Calculated properties

hydrogen interstitial in the subsurface region of Rh(100) (weakest-bound H at 10.4 atoms/nm² (6/cell), most stable subsurface site at depth ≤ 2.15 Å, others still adsorbed) was studied in rev-vdW-DF2, where its maximum displacement of a substrate atom due to all H atoms in the supercell equals 0.13 Å and its substrate distortion energy E_dist per cell from all hydrogen atoms combined equals 0.20 eV.
An O atom (bonded to 1 In and 3 Zn; 2.73 Å from the defect) at interstitial H (charge -1; as H on metal; nearest metals Zn at 1.9 Å, In at 1.9 Å, Zn at 1.9 Å, Zn at 3.2 Å and Zn at 3.2 Å) in a-InZnO (In:Zn = 1:2) was studied in HSE06 on r2SCAN geometries (remark: such values missed their lab check; a learned potential made the glass; usually not the lowest form at this charge; includes a lasting rearrangement of the glass), where its ¹⁷O quadrupole coupling constant (C_Q) equals 3.99 MHz.
An O atom (bonded to 4 In at 2.06 to 2.27 Å) in a-InGaO (In:Ga = 3:1) (non-defective cell, melt-quench realization 5) was studied in r2SCAN (remark: such values missed their lab check; a learned potential made the glass), where its ¹⁷O quadrupole coupling constant (C_Q) equals -1.61 MHz and its quadrupolar asymmetry equals 0.70.
A niobium dopant on an aluminum site (Nb_Al) in α-Al2O3 (charge -1, spin 3/2, about C3 symmetry, nucleus: Al with 6 O at 1.79 to 2.01 Å, 3.24 Å from the atom with the most spin, mean of 3 alike) was studied in HSE06, where its ²⁷Al quadrupolar coupling constant equals -5.32 MHz, its η_EFG equals 0.59, its spin density integrated over the atom's Voronoi cell equals 0.006 electrons, its site-projected net spin of s character (PAW sphere) equals 0.001 electrons, its p-orbital spin population in the atom's PAW sphere equals 0.001 electrons and its d contribution to the site's PAW-sphere spin magnetisation equals 0.002 electrons.